Simulation summary

[PET-OMAD-S (machine-learned potential)] RbTlGeCl₅Br [Imm2, no. 44]: transverse speed of sound in a polycrystal = 1.298 km/s, elastic Debye temperature = 144.1 K
[r2SCAN] BaAuO₄ [P-1, no. 2] (remark: doubtful): hole mass (harmonic mean over directions) = 2.988 m_e